Q: What does r2SCAN give for AuPd3Sb6Sn2 in R-3?
A: The states at Fermi level with spin-orbit coupling is 0.53 per eV per atom.

Q: What does r2SCAN give for Au4Cu3 in I4/mmm?
A: The states at Fermi level with spin-orbit coupling is 0.29 per eV per atom.

Q: What does r2SCAN give for Bi5Sb2O12 in C2/m?
A: The states at Fermi level with spin-orbit coupling is 0.15 per eV per atom.

Q: What does r2SCAN give for Mn12Th in I-4m2?
A: The states at Fermi level with spin-orbit coupling is 0.67 per eV per atom.

Q: What does r2SCAN give for NiCoTe6 in R-3?
A: The states at Fermi level with spin-orbit coupling is 0.61 per eV per atom.

Q: What does r2SCAN give for BiO6Sr2Zr in P2_1/c?
A: The states at Fermi level with spin-orbit coupling is 0.28 per eV per atom.

Q: What does r2SCAN give for InPd6Sn in P4/mmm?
A: The states at Fermi level with spin-orbit coupling is 0.63 per eV per atom.

Task: estimate the r2SCAN result for As2Sc6SiTe3 in C2/m.
Answer: states at Fermi level with spin-orbit coupling 0.40 per eV per atom

Task: estimate the r2SCAN+rVV10 result for AuTeY2 in Cmcm.
Answer: states at Fermi level with spin-orbit coupling 0.47 per eV per atom

Q: What does r2SCAN+rVV10 give for BiNi2Se2 in P6_3/mmc?
A: The states at Fermi level with spin-orbit coupling is 0.43 per eV per atom.

Q: What does r2SCAN give for PtSc2Zn in P4/mmm?
A: The states at Fermi level with spin-orbit coupling is 0.59 per eV per atom and the cohesive energy with spin-orbit coupling is 4.54 eV/atom.

Task: estimate the r2SCAN result for Hf2Zr3N4 in P-3m1.
Answer: states at Fermi level with spin-orbit coupling 0.44 per eV per atom and cohesive energy with spin-orbit coupling 7.06 eV/atom

Task: estimate the r2SCAN result for Ba2Ge3NiPt4 in P-4m2.
Answer: states at Fermi level with spin-orbit coupling 0.55 per eV per atom

Task: estimate the r2SCAN result for Al12IrMg16 in R3m.
Answer: states at Fermi level with spin-orbit coupling 0.32 per eV per atom and cohesive energy with spin-orbit coupling 2.71 eV/atom

Q: What does r2SCAN give for Ta2Nb in P-3m1?
A: The states at Fermi level with spin-orbit coupling is 1.20 per eV per atom and the cohesive energy with spin-orbit coupling is 7.14 eV/atom.

Task: estimate the r2SCAN+rVV10 result for Ba4I4S in C2/m.
Answer: states at Fermi level with spin-orbit coupling 0.52 per eV per atom